Simulation summary

[PBEsol+SOC] TbIr₂B₂ (space group Fddd, orthorhombic): D(E) averaged from about 0.2 eV below to about 0.2 eV above EF = 1.677 states/eV per atom, highest spin moment of any atom = 5.614 μ_B, maximum on-site orbital magnetic moment (absolute value) = 1.738 μ_B
[SOGGA] Zr₆SnBi₂(101̄0) surface (space group P6̄2m, hexagonal), slab thickness = 20.0 Å (remark: doubtful: it includes the strain energy of another functional's geometry): surface energy = 1.54 J m⁻²
[HSE] ZrNb3O6 (space group R-3), Hf substituting for Nb, 1 in 12: cell length a = 8.170 Å, c-axis lattice parameter = 14.49 Å, average nearest-neighbor distance at the 5-coordinate dopant site = 2.122 Å, per-atom volume change ΔV/V0 = 0.670 %
[r2SCAN0] W2Mo2S5Te3 (space group Pm): calculated largest energy gap near the Fermi level = 1.793 eV, calculated energy of the lowest unoccupied state relative to the highest occupied state = 1.793 eV
[GGA-PBEsol] WSi (space group P4/nmm, tetragonal): D(E) averaged from about 0.2 eV below to about 0.2 eV above EF = 0.235 states/eV per atom, Fermi-surface average of vF = 4.793 10⁵ m/s
[SevenNet-l3i5 (machine-learned potential)] PtAu₄ (space group I4/m, tetragonal), neutral gold monovacancy (V_Au), platinum-rich, 30 atoms/cell: E_f = 0.65 eV
[WC] ordered Hf₀.₅Ti₀.₅Si (space group C2, monoclinic): D(E) averaged from about 0.4 eV below to about 0.4 eV above EF = 0.398 states/eV per atom
[HSEsol] SrCaSiGeN2 (space group Pm) (remark: doubtful: it includes the strain energy of another functional's geometry): formation energy referenced to the P21/m phases of SrCaGe₂N₂ and SrCaSi₂N₂ = 13.45 meV per atom
[TM] Mg₁₅ReP₈N₂₄ (space group P1, triclinic): calculated energy of the lowest unoccupied state relative to the highest occupied state = 0.641 eV
[HSE] ZrMoN(110) surface (space group P4/nmm, tetragonal), slab thickness = 9.0 Å: D(E) averaged from about 0.2 eV below to about 0.2 eV above EF = 0.272 states/eV per atom
[GGA-PBEsol] Mg₂V₃O₈(100) surface (space group C2/m, monoclinic), slab thickness = 4.9 Å: surface energy = 1.18 J m⁻²
[optB88-vdW] Zr₂Si (space group I4/mcm, tetragonal), lithium incorporated on the zirconium sublattice (Li_Zr), 1 of 16 replaced: D(E) averaged from about 0.4 eV below to about 0.4 eV above EF = 0.708 states/eV per atom